{"formula": "gas-phase ligand exchange Hf(N(CH3)2)4 + AlH(CH3)2 → HfH(N(CH3)2)3 + Al(N(CH3)2)(CH3)2", "xc": "ωB97X-D3(BJ)", "new Hf–H bond length in the first product [angstrom]": 1.90, "Mayer bond order (MBO) of the newly formed Hf–H bond in the first product": 0.98, "net atomic charge of Hf in the first product by Hirshfeld partitioning [e]": 0.61, "newly formed Al–N bond distance in product 2 [angstrom]": 1.78, "Al–N Mayer bond order in the second product (new bond)": 1.14, "Hirshfeld charge at the Al center of the second product [e]": 0.57}